First-principles data

With r2SCAN+rVV10 with HSE06 band edges, we obtain for a cubic LaRu₂ (111) contact to hexagonal MoS₂ (0001) (remark: this method failed a lab check: a barrier's change between two metals on one substrate) an electron barrier height of 0.41 eV and a hole barrier height of 1.04 eV.
With r2SCAN+rVV10, we obtain for P-62m Pd2Si(10-10) on Pmn21 Cu2HgSiSe4(110) (remark: this method failed a lab check: work of separation) an ideal work of separation (W_sep) of 1.07 J m⁻².
Calculations on the Si (111)–RhSi interface, with Ir segregated at the interface with r2SCAN yield an areal energy density of the interface of 0.44 J m⁻².
With r2SCAN, we obtain for the 6H-SiC (0001)–TiRe interface an areal energy density of the interface of 1.99 J m⁻².